DFT results

Task: estimate the DFT-LDA result for an isolated sheet of vanadium disulfide (in-plane uniaxial ε = +0.75%, ⊥ shortest lattice translation).
Answer: electron work function 5.67 eV

Task: estimate the DFT (PBEsol) result for an isolated sheet of carbon.
Answer: electron work function 4.31 eV

Q: What does DFT-LDA give for an isolated sheet of ordered TiS$_{0.5}$Se$_{1.5}$ (in-plane uniaxial ε = -0.75%, ⊥ shortest lattice translation)?
A: The electron work function is 5.59 eV.

Q: What does r2SCAN meta-GGA give for a sheet of SnMoS4?
A: The electron work function is 6.07 eV.

Task: estimate the DFT (PBE) result for an isolated sheet of niobium dioxide (uniaxial strain ε$_{xx}$ = +1.6%, x ∥ shortest lattice vector) (remark: doubtful: the cells may differ in a second way, such as a distortion that only some of them made, so their differences needn't come from the stated change).
Answer: electron work function 7.05 eV

Q: What does r²SCAN+SOC give for an isolated sheet of MoReS$_4$ (ε$_{biax}$ = -1.5% in plane)?
A: The electron work function is 4.54 eV.

Q: What does DFT (PBEsol) give for an isolated sheet of SnWS$_2$Se$_2$ (remark: doubtful)?
A: The electron work function is 5.32 eV.

Q: What does r²SCAN+SOC give for an isolated sheet of ZrSnSe$_4$?
A: The electron work function is 6.12 eV.

Q: What does DFT (PBE) give for an isolated sheet of Hf$_3$SnSe$_4$Te$_4$ (remark: doubtful)?
A: The electron work function is 5.16 eV.

Task: estimate the DFT (PBE) result for an isolated sheet of ordered NiSe$_{0.5}$Te$_{0.5}$ (uniaxial strain ε$_{xx}$ = +1.2%, x ∥ shortest lattice vector) (remark: doubtful).
Answer: electron work function 4.91 eV

Task: estimate the DFT (PBE) result for an isolated sheet of ZrSeTe (remark: doubtful).
Answer: electron work function 4.87 eV

Task: estimate the DFT (PBE) result for a sheet of V2O2ClBr (remark: doubtful).
Answer: electron work function 5.02 eV